Simulation summary

[DFT-PBEsol] HfPtNiZn intermetallic (F-43m, No. 216): density of states N(E) averaged over approximately E_F ± 0.2 eV = 0.560 states/eV per atom, average Fermi velocity = 5.158 10⁵ m/s
[DFT-PBEsol] In3AlN2As2 (Cm, No. 8): density of states N(E) averaged over approximately E_F ± 0.2 eV = 0.069 states/eV per atom
[DFT-PBEsol] Ru2W3C2N3 (P-6m2), on the lattice of Nb2W3C2N3: density of states N(E) averaged over approximately E_F ± 0.2 eV = 0.833 states/eV per atom
[MS-B86bl] TaMoIr2 intermetallic (I-4m2, No. 119): density of states N(E) averaged over approximately E_F ± 0.2 eV = 0.834 states/eV per atom, average Fermi velocity = 4.190 10⁵ m/s
[WC] ZrNbCO (P4/mmm): density of states N(E) averaged over approximately E_F ± 0.2 eV = 0.387 states/eV per atom, average Fermi velocity = 7.472 10⁵ m/s
[DFT (r2SCAN)] AgAl5 intermetallic (P1, No. 1) (remark: doubtful): density of states N(E) averaged over approximately E_F ± 0.2 eV = 0.345 states/eV per atom
[SCAN+rVV10] TaCu (Pmmn): density of states N(E) averaged over approximately E_F ± 0.2 eV = 0.431 states/eV per atom, average Fermi velocity = 4.676 10⁵ m/s
[DFT-PBEsol] ZrZnAl2 intermetallic (P4/mmm, No. 123): density of states N(E) averaged over approximately E_F ± 0.2 eV = 0.250 states/eV per atom
[MS2] Ru2Pt3Ag (P4/mmm): density of states N(E) averaged over approximately E_F ± 0.2 eV = 1.172 states/eV per atom
[r2SCAN+SOC] Nb6RuSn intermetallic (Pm-3, No. 200): density of states N(E) averaged over approximately E_F ± 0.2 eV = 0.795 states/eV per atom
[DFT (r2SCAN)] CoIn2 intermetallic (I4/mcm, No. 140) (remark: doubtful): density of states N(E) averaged over approximately E_F ± 0.2 eV = 0.649 states/eV per atom, G_VRH = 53.31 GPa, VRH-averaged elastic modulus E = 136.1 GPa, C11 = 159.5 GPa, C12 = 65.32 GPa, C13 = 60.04 GPa
[DFT (r2SCAN)] Ti3Ir2NiAl3 intermetallic (P-62m, No. 189): density of states N(E) averaged over approximately E_F ± 0.2 eV = 0.238 states/eV per atom
[hybrid DFT (HSE06)] zirconium tantalum niobium germanide (Zr2TaNbGe2) (Immm, No. 71), (001) biaxial strain, ε = -3%: density of states N(E) averaged over approximately E_F ± 0.2 eV = 0.343 states/eV per atom, strain-induced change in total energy = 39.12 meV atom⁻¹, half-trace of the in-plane stress tensor (compression negative) = -11.82 GPa
[HISS] CaAg2In intermetallic (Fm-3m, No. 225), constrained to the YAg2In lattice: density of states N(E) averaged over approximately E_F ± 0.2 eV = 0.341 states/eV per atom
[rVV10] Mg2ScAl (P4/mmm): density of states N(E) averaged over approximately E_F ± 0.2 eV = 0.568 states/eV per atom, average Fermi velocity = 5.292 10⁵ m/s
[DFT (r2SCAN)] LaCu4Pd (F-43m), on the lattice of LaPt4Pd: density of states N(E) averaged over approximately E_F ± 0.2 eV = 0.727 states/eV per atom, direction-averaged ω_p = 3.881 eV, mean ρ_0 × λ over crystal directions = 13.68 10⁻¹⁶ Ω m²
[hybrid DFT (HSE06)] InAl3N3As (R3m), +1.5% biaxial strain in the (0001) plane, other dimensions held: density of states N(E) averaged over approximately E_F ± 0.2 eV = 0.073 states/eV per atom, strain-induced change in total energy = 6.055 meV atom⁻¹, half-trace of the in-plane stress tensor (compression negative) = 4.297 GPa
[DFT (r2SCAN)] ZrSi2CGe2 (Imm2, No. 44), +3% biaxial (100) strain at constant perpendicular cell length: density of states N(E) averaged over approximately E_F ± 0.2 eV = 0.266 states/eV per atom, half-trace of the in-plane stress tensor (compression negative) = 6.614 GPa
[LAK] HfFeGa5 (P4/mmm), -2.4% uniaxial strain along [100]: density of states N(E) averaged over approximately E_F ± 0.2 eV = 0.307 states/eV per atom
[DFT (r2SCAN)] GaAl3N2As2 (P3m1, No. 156): density of states N(E) averaged over approximately E_F ± 0.2 eV = 0.070 states/eV per atom
[DFT-PBEsol] IrPt intermetallic (P4/nmm, No. 129): density of states N(E) averaged over approximately E_F ± 0.2 eV = 1.111 states/eV per atom, average Fermi velocity = 4.552 10⁵ m/s
[vdW-DF3-opt1] beta-titanium: density of states N(E) averaged over approximately E_F ± 0.2 eV = 2.157 states/eV per atom, average Fermi velocity = 3.150 10⁵ m/s
[MS0] nickel carbide (R-3c, No. 167): density of states N(E) averaged over approximately E_F ± 0.2 eV = 0.623 states/eV per atom
[PBEsol+SOC] tin lead germanide (SnPbGe2) (Pmc21, No. 26): density of states N(E) averaged over approximately E_F ± 0.2 eV = 0.102 states/eV per atom